crystal & system & method & vibrational frequency of N in the fixed host (lowest of three modes) [cm⁻¹] & vibrational frequency of N in the fixed host (middle of three modes) [cm⁻¹] & vibrational frequency of N in the fixed host (highest of three modes) [cm⁻¹] \\
\hline
N adsorbed on Ru(0001) & 1.7 N atoms/nm², most stable site & rev-vdW-DF2 & 482 & 483 & 543 \\